{"formula": "monoclinic Fe2AuBr8", "sg": "C2/m", "xc": "r2SCAN+U+rVV10", "enthalpy of formation [eV/atom]": -0.43}
{"formula": "Fe2NiB2", "sg": "Cmmm", "xc": "r²SCAN", "enthalpy of formation [eV/atom]": -0.16}
{"formula": "monoclinic Na2FeAlO4", "sg": "P2/m", "xc": "r2SCAN+U", "enthalpy of formation [eV/atom]": -2.31}
{"formula": "monoclinic SrWF5", "sg": "C2/c", "xc": "r2SCAN+U", "enthalpy of formation [eV/atom]": -3.23}
{"formula": "tetragonal Zr4AlGe", "sg": "I422", "xc": "r²SCAN", "enthalpy of formation [eV/atom]": -0.60}
{"formula": "BaMgAg2", "sg": "R-3m", "xc": "r²SCAN", "enthalpy of formation [eV/atom]": -0.24}
{"formula": "monoclinic La3MgRh", "sg": "C2/m", "xc": "r²SCAN", "enthalpy of formation [eV/atom]": -0.38}
{"formula": "triclinic C14H15BrClN3O3", "sg": "P-1", "xc": "r2SCAN+rVV10", "enthalpy of formation [eV/atom]": -0.18}
{"formula": "orthorhombic La2Rh2Ga", "sg": "Cmce", "xc": "r²SCAN", "enthalpy of formation [eV/atom]": -0.83}
{"formula": "monoclinic KHgPdCl6", "sg": "C2", "xc": "r2SCAN+rVV10", "enthalpy of formation [eV/atom]": -1.06}
{"formula": "Y2MgAu4In", "sg": "P4/mmm", "xc": "r²SCAN", "enthalpy of formation [eV/atom]": -0.80}
{"formula": "tetragonal K2ZnSnSe4", "sg": "I-42m", "xc": "r2SCAN+rVV10", "enthalpy of formation [eV/atom]": -1.01}
{"formula": "monoclinic Ag5V12O32", "sg": "Cm", "xc": "r2SCAN+U", "enthalpy of formation [eV/atom]": -2.03}
{"formula": "VP2Se6", "sg": "R3", "xc": "r2SCAN+rVV10", "enthalpy of formation [eV/atom]": -0.34}
{"formula": "cubic Cu4InGe", "sg": "F-43m", "xc": "r²SCAN", "enthalpy of formation [eV/atom]": 0.09}
{"formula": "rhombohedral Hf2Zr2C3O", "sg": "R-3m", "xc": "r²SCAN", "enthalpy of formation [eV/atom]": -1.52}
{"formula": "orthorhombic Sc11Co4In9", "sg": "Cmmm", "xc": "r²SCAN", "enthalpy of formation [eV/atom]": -0.49}
{"formula": "orthorhombic RbIn2Sn2Br7", "sg": "Imm2", "xc": "r2SCAN+rVV10", "enthalpy of formation [eV/atom]": -0.95}
{"formula": "tetragonal MgNiPtGa", "sg": "I-4m2", "xc": "r²SCAN", "enthalpy of formation [eV/atom]": -0.57}
{"formula": "tetragonal RaLaFeO4", "sg": "I4mm", "xc": "r2SCAN+U", "enthalpy of formation [eV/atom]": -2.78}
{"formula": "cubic ScMgCo4", "sg": "F-43m", "xc": "r²SCAN", "enthalpy of formation [eV/atom]": -0.16}
{"formula": "Au13Ga2", "sg": "P-1", "xc": "r²SCAN", "enthalpy of formation [eV/atom]": -0.03}
{"formula": "Mn3PaO6", "sg": "P1", "xc": "r2SCAN+U", "enthalpy of formation [eV/atom]": -2.63}
{"formula": "orthorhombic RhPdAuSn", "sg": "Pmmm", "xc": "r²SCAN", "enthalpy of formation [eV/atom]": -0.30}